DFT results

the Si dangling bond with one back bond each to Ge, O and Si near the SiO2/Si0.5Ge0.5(001) interface (Si0.5Ge0.5 strained to Si) (0.7 Å into the Si0.5Ge0.5 from interface 2, total charge 0, reaction: Si-H + H′2 → Si-H′ + HH′) was studied in HISS (remark: one path at one site in one model; the reactants have a lower arrangement; the same calculation in HSE06 missed its lab check), where its E_a,fwd equals 1.77 eV.